{"formula": "Hf6FeSe2", "sg": "P31m, trigonal", "xc": "r²SCAN", "lattice parameter a [Å]": 7.483, "cell length c [Å]": 3.452}
{"formula": "Mo3Pt2N", "sg": "P4132, cubic", "xc": "r²SCAN", "lattice parameter a [Å]": 6.853}
{"formula": "B-type Sc2O3", "case": "vanadium-on-Sc substitution (site 3 of 3), on 1 of 12 sublattice sites", "xc": "r²SCAN", "lattice parameter a [Å]": 13.24, "b-axis lattice constant [Å]": 3.189, "cell length c [Å]": 7.995, "mean dopant-site bond length (CN = 6) [Å]": 2.053, "relative variation of the volume per atom [%]": -1.163}
{"formula": "Ag2SO3", "sg": "P21/c, monoclinic", "case": "Bi-on-S substitution (BiS), on 1 of 8 sublattice sites", "xc": "r²SCAN", "lattice parameter a [Å]": 4.589, "b-axis lattice constant [Å]": 7.963, "cell length c [Å]": 10.54, "mean dopant-site bond length (CN = 3) [Å]": 2.064, "relative variation of the volume per atom [%]": 1.527}
{"formula": "AgGaSTe", "sg": "I212121, orthorhombic", "case": "Ge-on-Ga substitution (GeGa), x_Ge = 25%", "xc": "r²SCAN", "lattice parameter a [Å]": 5.933, "b-axis lattice constant [Å]": 6.262, "cell length c [Å]": 11.30, "mean dopant-site bond length (CN = 4) [Å]": 2.574, "relative variation of the volume per atom [%]": 2.002}
{"formula": "Ni5As", "sg": "C2/m", "xc": "r²SCAN", "lattice parameter a [Å]": 5.039, "b-axis lattice constant [Å]": 6.956, "cell length c [Å]": 7.576, "ρ [g/cm^3]": 9.254, "⟨dNN⟩ [Å]": 2.325, "∠(a, c) of the conventional cell [°]": 95.32}
{"formula": "Ba2NH", "sg": "P-3m1", "xc": "HSE06", "lattice parameter a [Å]": 3.914, "cell length c [Å]": 6.953, "ρ [g/cm^3]": 5.215, "⟨dNN⟩ [Å]": 2.788, "average bond length from Ba to its 6 closest atoms [Å]": 2.856}
{"formula": "Ag2MnCl5", "sg": "P1, triclinic", "xc": "GGA-PBEsol", "lattice parameter a [Å]": 6.062, "b-axis lattice constant [Å]": 6.397, "cell length c [Å]": 6.406}